Computed values

With r2SCAN meta-GGA, we obtain for monoclinic Mg2YSi2 (space group #12) a heat of formation of -0.41 eV atom⁻¹.

With r2SCAN+SOC, we obtain for trigonal Al2NbTi3 (space group #164) a heat of formation of -0.37 eV atom⁻¹.

With r2SCAN meta-GGA, we obtain for rhombohedral C5Bi4 (space group #161) (remark: doubtful: it includes the strain energy of another functional's geometry) a heat of formation of 1.49 eV atom⁻¹.

Calculations on tetragonal ZnAuCa4 (space group #123) with optB88-vdW yield a heat of formation of -0.43 eV atom⁻¹.

Calculations on monoclinic Au3LaGe (space group #8) with PET-OMat-S (machine-learned potential) yield a heat of formation of -0.60 eV atom⁻¹.

Calculations on tetragonal AsVO4 (space group #141) with DFT-LDA yield a heat of formation of -1.99 eV atom⁻¹.

Calculations on orthorhombic HfYLa2 (space group #47) with r2SCAN meta-GGA yield a heat of formation of 0.19 eV atom⁻¹.

With DFT (PBEsol), we obtain for BaCo2Sb2 (space group I4/mmm) a heat of formation of -0.38 eV atom⁻¹.

Calculations on hexagonal ScCsTe2 (space group #194) with PET-MAD-S 1.6 (machine-learned potential) yield a heat of formation of -1.51 eV atom⁻¹.

With HSE06 hybrid DFT, we obtain for monoclinic SnPb2MgTeS3 (space group #6) a heat of formation of -0.65 eV atom⁻¹.

Calculations on tetragonal CdNi2Sc3 (space group #123) with SevenNet-l3i5 (machine-learned potential) yield a heat of formation of -0.45 eV atom⁻¹.

With LAK, we obtain for Al5PAs3Sb (space group Imm2) (remark: doubtful: it includes the strain energy of another functional's geometry) a heat of formation of -0.51 eV atom⁻¹.

With SevenNet-l3i5 (machine-learned potential), we obtain for tetragonal Li2RbCsTe2 (space group #99) a heat of formation of -1.07 eV atom⁻¹.

With SCAN, we obtain for BaCaZnP2 (space group Cmc21) (remark: doubtful: it includes the strain energy of another functional's geometry) a heat of formation of -1.13 eV atom⁻¹.

With HSE06 hybrid DFT, we obtain for tetragonal Sn3Ge2C (space group #119) a heat of formation of 0.51 eV atom⁻¹.

Calculations on trigonal Nb3Ta2TiN6 (space group #156) with PET-OMat-S (machine-learned potential) yield a heat of formation of -1.24 eV atom⁻¹.